Computed values

We ran r2SCAN on Pt3In7 in Im-3m and found that its Drude plasma frequency is 4.7 eV, its root-mean-square Fermi velocity is 0.92 ×10⁶ m/s, its logarithmic moment ωln of the Eliashberg function is 10 meV, its λ-weighted rms phonon frequency √⟨ω²⟩ is 12 meV, its λ⟨(ħω)²⟩ is 36 meV² and its phonon energy at which the cumulative electron-phonon coupling λ(ω) reaches half its total is 10 meV. We ran r2SCAN on tetragonal MgAl₂ in I4₁/amd and found that its Drude plasma frequency is 8.9 eV, its root-mean-square Fermi velocity is 1.19 ×10⁶ m/s, its N(EF) for both spins is 0.38 per eV per atom, its λ is 0.46, its transport electron-phonon coupling constant is 0.41 and its energy below which phonons contribute 50% of the transport coupling constant λtr is 24 meV. When hexagonal Mn₂Ge in P6̄2m is calculated with PBEsol, the ωp for majority-spin electrons is 2.7 eV, the density of states at the Fermi energy in the majority spin channel is 0.31 per eV per atom, the majority-spin electron–phonon coupling constant λ is 0.30, the electron–phonon transport coupling constant λtr for majority-spin carriers is 0.33, the Drude plasma energy ħω_p in the minority-spin channel is 1.4 eV and the minority-spin density of states at the Fermi level is 0.23 per eV per atom. When tetragonal TaRu₃ in I4/mmm is calculated with r2SCAN, the Drude plasma frequency is 6.1 eV, the root-mean-square Fermi velocity is 0.46 ×10⁶ m/s, the logarithmic moment ωln of the Eliashberg function is 17 meV, the λ-weighted rms phonon frequency √⟨ω²⟩ is 18 meV, the λ⟨(ħω)²⟩ is 240 meV² and the phonon energy at which the cumulative electron-phonon coupling λ(ω) reaches half its total is 17 meV. When tetragonal BaIr₂GaAs in I4mm is calculated with r2SCAN, the ωp (E ∥ a) is 2.6 eV and the c-axis plasma frequency is 3.7 eV. When MnCoGa2 in P4/mmm is calculated with PBEsol, the ωp for majority-spin electrons is 3.9 eV, the density of states at the Fermi energy in the majority spin channel is 0.18 per eV per atom, the majority-spin electron–phonon coupling constant λ is 0.16, the electron–phonon transport coupling constant λtr for majority-spin carriers is 0.19, the Drude plasma energy ħω_p in the minority-spin channel is 2.7 eV and the minority-spin density of states at the Fermi level is 0.24 per eV per atom. When LaMgPd in P-62m is calculated with r2SCAN, the ωp (E ∥ a) is 2.8 eV and the c-axis plasma frequency is 3.6 eV. We ran PBEsol on kagome Fe₃Sn₂ in R3̄m and found that its ωp for majority-spin electrons is 2.4 eV, its density of states at the Fermi energy in the majority spin channel is 0.35 per eV per atom, its majority-spin electron–phonon coupling constant λ is 0.33, its electron–phonon transport coupling constant λtr for majority-spin carriers is 0.34, its Drude plasma energy ħω_p in the minority-spin channel is 1.1 eV and its minority-spin density of states at the Fermi level is 0.18 per eV per atom.